Br substituting for Te (site 2 of 5) in Pt4S3Te5 [P3m1] (1 in 20) was studied in rVV10, where its substitution energy equals 0.1 eV.
Within AM05, the (100) surface of Ba3Rh [Cmcm] (10.6 Å film) is found to have a density of states within about 0.2 eV of the Fermi level of 0.786 states/eV per atom.
The (1 0 0) facet of CsNaPtAs2 [Cmcm] (6.8 Å thin film) was studied in r2SCAN, where its electron affinity equals 0.7 eV.
Gallium substituting for germanium in Hf3Zr2Ge3 [P6_3/mcm] (1 in every 12 substituted) was studied in r2SCAN, where its lattice constant a equals 8.008 Å, its lattice constant c equals 5.572 Å, its mean distance from the doped site to its 11 nearest neighbours equals 2.938 Å and its change in volume per atom equals 0.170 %.
Within r2SCAN+rVV10, Sc2Rh4Cu2B [I4/mmm] is found to have a density of states within about 0.4 eV of the Fermi level of 0.333 states/eV per atom.
Within HSE06, the (100) surface of Pb5Se2Te3 [I4/mmm] (4.5 Å film) is found to have an ionization energy of 5.1 eV.
The (11-20) facet of Ga3Al2N2As3 [R3m] (3.7 Å thin film) was studied in PBEsol, where its electron affinity equals 3.4 eV.
Within r2SCAN+rVV10, aluminum substituting for iron in FeB2O4 [C2/c] (1 in every 4 substituted) (remark: not the ground state) is found to have a net spin moment of the cell of 11 μB and a largest spin moment on one atom of 3.394 μB.
Within HSE12s, a (100) film of Ba2CdB2O6 (about 8 Å thick, with Sr for the outermost Ba) is found to have an electron affinity of 1.5 eV.
Neutral antisite carbon on the germanium sublattice (site 2 of 3) in Ge3Si6C [Imm2] (50-atom simulation cell, with respect to the elemental phases) was studied in PBEsol, where its formation energy equals 0.5 eV.
Within PBEsol, a neutral missing copper atom in MnCu3Te4 [P-43m] (32 atoms/cell) is found to have a mean outward shift of the defect site's first shell of neighbours of -0.298 Å and a largest shift of a host atom of 0.311 Å.
Hafnium substituting for molybdenum in Ti3Mo2Ni [P4/mmm] (1 in every 8 substituted) was studied in r2SCAN, where its substitution energy equals 0.6 eV.
Within LDA, the (1 0 0) facet of CoGe2 [C2/m] (10.8 Å thin film) is found to have a work function of 4.5 eV.
Within HSE06, the (100) surface of YTi2Ga2 [I4/mmm] (8.0 Å film) (remark: doubtful: it includes the strain energy of another functional's geometry) is found to have a surface energy of 1.7 J/m².
Within PBEsol, the (1 1 0) facet of Hf4Mn [I4/m] (10.9 Å thin film) is found to have a density of states within about 0.2 eV of the Fermi level of 1.142 states/eV per atom.
Within HSE06, the (1 1 0) facet of MgSc2Zn [P4/mmm] (4.7 Å thin film) is found to have a density of states within about 0.2 eV of the Fermi level of 0.519 states/eV per atom.